{"compound": "BaSrTi₂N₄", "space_group": "P4mm, #99", "system": "free holes", "method": "r²SCAN + spin-orbit coupling", "remark": "The undoped crystal's own electrons and holes change the coefficient by 10 μV/K or more up to 10¹⁸ per cm³ at 900 K, and the second set's often at heavier doping and lower temperature too. Those values hang on the gap, and on giving electrons and holes the same relaxation time. r2SCAN usually makes a gap too narrow. HSE06 gives these bands a gap of 1.83 eV", "largest ratio of power factor to scattering time at room temperature [×10¹⁰ W/(m K² s)]": 34, "largest ratio of power factor to scattering time at 600 K [×10¹⁰ W/(m K² s)]": 82, "largest ratio of power factor to scattering time at 900 K [×10¹⁰ W/(m K² s)]": 120}
{"compound": "Hg₂GeSe₄", "space_group": "I4̄, #82", "method": "HSE06 + spin-orbit coupling", "undoped electrical conductivity over relaxation time along the a axis at 600 K [×10¹⁸ per Ω m s]": 5.1e-05, "undoped electrical conductivity over relaxation time along the a axis at 900 K [×10¹⁸ per Ω m s]": 0.0043, "c-axis electrical conductivity per relaxation time σ/τ of the undoped material at 600 K [×10¹⁸ per Ω m s]": 4.5e-05, "c-axis electrical conductivity per relaxation time σ/τ of the undoped material at 900 K [×10¹⁸ per Ω m s]": 0.0037}
{"compound": "MgPtO3", "space_group": "R3c", "system": "holes", "method": "r²SCAN + spin-orbit coupling", "remark": "The undoped crystal's own electrons and holes change the coefficient by 10 μV/K or more up to 10¹⁸ per cm³ at 900 K, and the second set's often at heavier doping and lower temperature too. Those values hang on the gap, and on giving electrons and holes the same relaxation time. r2SCAN usually makes a gap too narrow. HSE06 gives these bands a gap of 2.71 eV", "largest ratio of power factor to scattering time at room temperature [×10¹⁰ W/(m K² s)]": 15, "largest ratio of power factor to scattering time at 600 K [×10¹⁰ W/(m K² s)]": 25, "largest ratio of power factor to scattering time at 900 K [×10¹⁰ W/(m K² s)]": 26}
{"compound": "SrLaMo2O8", "space_group": "I-4", "system": "at 300 K", "method": "r²SCAN+U", "phonon thermal conductivity [W/(m·K)]": 3.1, "κ_lat without phonon-isotope scattering [W/(m·K)]": 3.1, "phonon thermal conductivity for a grain size of 100 nm [W/(m·K)]": 2.4, "thermal diffusivity α (lattice only) [mm²/s]": 1.4, "ρc_v [MJ/(m³ K)]": 2.24, "heat-capacity-weighted anharmonic phonon linewidth as a percentage of frequency": 2.4}